First-principles data

1. Ag2PdGaF6 (space group P-1): DFT-r2SCAN average volume per atom 13.2 Å³ per atom
2. K3Sc3ZrSe8 (space group R-3m): r2SCAN+rVV10 average volume per atom 27.0 Å³ per atom
3. Zn4RuTi5 (space group P4/mmm): DFT-r2SCAN average volume per atom 15.1 Å³ per atom
4. Fe2Ni3 (space group R-3m): DFT-r2SCAN average volume per atom 11.1 Å³ per atom